DFT results

crystal & space group & case & functional & result & experiment \\
\hline
Sc2CuSi3 & P-6m2 & - & DFT (r2SCAN) & bulk elastic modulus 109 GPa & - \\
Ba$_3$Cu$_{26}$O$_{16}$ & #155 & - & r2SCAN+U & total magnetic moment per atom 0.00 μ_B/atom & - \\
Ca$_3$SCl & #164 & - & vdW-DF3-opt2 & formation enthalpy -1.66 eV atom⁻¹ & - \\
Ni$_4$Be$_4$P & #160 & - & DFT (PBEsol) & shear modulus of elasticity 91 GPa; Young's modulus E 234 GPa & - \\
Ti2CuAl5 & Pmmm & - & DFT (PBEsol) & bulk elastic modulus 120 GPa & - \\
RaPo & #225 & temperature: 600, bands: hse06, carriers: electrons, doping: 19 & strained cells' stresses (r2SCAN+rVV10) & longitudinal elastic constant supplied to AMSET 48 GPa & - \\
Bi2OI4 & P-1 & - & r2SCAN+rVV10 & volume per atom 37.1 Å3/atom & - \\
ZnSi$_3$P$_2$ & #119 & - & hybrid DFT (HSE06) & formation enthalpy -0.20 eV atom⁻¹ & - \\
MgPt$_5$Si & #123 & spin-orbit: if heavy & Ziman's formula (on r2SCAN's electron-phonon coupling, with PBEsol's spin-orbit correction) & relative increase in electron-phonon resistivity with temperature at 300 K in r²SCAN (spin-orbit correction included, if any) 0.353 % per K & - \\
WAl$_3$ & #194 & - & DFT (r2SCAN) & total magnetic moment per atom 0.00 μ_B/atom & - \\
AlBAs$_2$ & #122 & - & hybrid DFT (HSE06) & theoretical electronic band gap 1.43 eV & - \\
RbAuO$_2$ (110) & #47 & - & DFT (r2SCAN) & surface energy 0.30 J/m2 & - \\
CoNiGa$_2$ & #225 & - & r2SCAN+rVV10, from the optical spectrum & ħω_p (Drude) 6.49 eV & - \\
MoZn$_3$ & #221 & - & phonons alone in r2SCAN, at 300 K & r2SCAN electron mean free path at 300 K 23.6 nm & - \\
CaAg$_3$ & #194 & - & DFT (r2SCAN) & volume per atom 20.8 Å3/atom & - \\
Pb$_2$HfO$_6$ & #58 & - & hybrid DFT (HSE06) & formation enthalpy -1.69 eV atom⁻¹ & - \\
NiAs-type nickel monotelluride & - & - & DFT (r2SCAN) & spin polarization P of the electric current (P < 0 for minority spin) 0.00 %; lowest plasma frequency ω$_p$ along any direction 4.67 eV; maximum plasma frequency over all directions 4.96 eV; product of bulk resistivity and electron mean free path 12.0 10⁻¹⁶ Ω m²; resistivity times electron mean free path along the axis where the product is smallest 10.9 10⁻¹⁶ Ω m²; resistivity × electron MFP, worst axis 12.6 10⁻¹⁶ Ω m² & - \\
RbBaBiInO$_6$ & #216 & - & DFT (r2SCAN) & root mean square Fermi velocity 1.37 10⁵ m/s; a-axis plasma frequency 1.28 eV; ω$_p$,b 1.28 eV; plasma energy along the c direction 1.28 eV & - \\
SiCO4 & I-4 & - & rev-vdW-DF2 & formation enthalpy -1.90 eV atom⁻¹ & - \\
Zr$_5$N$_4$ & #65 & - & anisotropic Eliashberg theory in r2SCAN & T$_c$ (anisotropic Eliashberg, r2SCAN) 15.9 K & - \\
Na2Sn2S3 & Cm & - & DFT (r2SCAN) & shear modulus of elasticity 14 GPa; Young's modulus E 35 GPa & - \\
BeInAsTe & #160 & - & r2SCAN+rVV10, harmonic & lowest Γ-point optical phonon frequency (r2SCAN, negative if imaginary) 54 cm-1; highest Γ-point phonon frequency without LO-TO splitting (r2SCAN) 522 cm-1; lowest wavenumber of the cell-doubling phonons calculated with r2SCAN (negative if imaginary) 35 cm-1; r2SCAN most negative phonon frequency (0 if no imaginary modes) 0 cm-1; maximum phonon wavenumber at the r2SCAN level 537 cm-1; phonon DOS centroid (r2SCAN) 206 cm-1 & - \\
Ac$_2$Ti$_2$O$_7$ & #36 & - & DFT (r2SCAN) & volume per atom 13.3 Å3/atom & - \\
Lu$_2$PtB$_3$C$_3$Bi & #146 & - & DFT (r2SCAN) & D$_{calc}$ 9.02 g/cm3; energy above the convex hull of competing phases 115 meV per atom; atomisation energy per atom 6.30 eV atom⁻¹ & - \\
Zr$_4$BeB$_7$ (11$\bar{2}$1) & #187 & - & DFT (r2SCAN) & surface energy 3.10 J/m2 & - \\
A15 Mo$_3$Ir (210) & - & - & DFT (PBEsol) & work function 4.58 eV & - \\
BaLa2ZnS5 & I4/mcm & - & DFT (r2SCAN) & formation enthalpy -2.18 eV atom⁻¹ & - \\
ScGa$_3$HO$_5$ & #12 & - & hybrid DFT (HSE06) & volume per atom 13.2 Å3/atom & - \\
2H-aluminium nitride & - & temperature: 300, grain: 20 & DFT (r2SCAN) & max. principal κ$_L$ (300 K, BTE, r2SCAN) 349.21 W m⁻¹ K⁻¹; lattice contribution to the thermal conductivity at 300 K (directional average, single isotope per element, r2SCAN + BTE) 336.96 W m⁻¹ K⁻¹; r2SCAN BTE 4ph share of heat-carrying phonon scattering at T = 300 K 2.1 %; MFP below which phonons contribute 50% of κ$_{lat}$ at 300 K (r²SCAN, BTE) 273.3 nm; κ$_{lat}$ along the a axis at 300 K from the phonon Boltzmann equation in r2SCAN 349.21 W m⁻¹ K⁻¹; component of the lattice thermal conductivity tensor along b at 300 K (DFT-r2SCAN, BTE) 349.21 W m⁻¹ K⁻¹ & thermal conductivity = 260 W/(m K) (wurtzite) \\
Ca$_5$Zr$_3$Nb$_2$C$_4$O$_6$ & #166 & - & DFT (r2SCAN) & theoretical electronic band gap 0.00 eV & - \\
AlB2-type yttrium diboride & - & - & r2SCAN, from the Fermi surface & ⟨ħω_p⟩ 5.20 eV & - \\
Tm5Mg2S8 & Immm & (001) surface & DFT (r2SCAN) & surface energy 0.67 J/m2 & - \\